First-principles data

r2SCAN meta-GGA gives MgSc₂ZrO (P4/mmm) a unit-cell edge length a of 4.447 Å, a length of lattice vector c of 4.554 Å, a calculated density of 4.084 g/cm3 and an average nearest-neighbor distance of 2.418 Å. GGA-PBEsol predicts that Eu₂AgAuAs₂ (P-6m2) (+3% uniaxial deformation along [1-100]) has a unit-cell edge length a of 4.531 Å, a length of lattice vector c of 7.761 Å, a calculated density of 9.315 g/cm3, an average nearest-neighbor distance of 2.787 Å, a minimum first-shell coordination distance d_min of Eu of 3.200 Å and a distance from europium to the furthest atom in its first coordination sphere of 3.311 Å.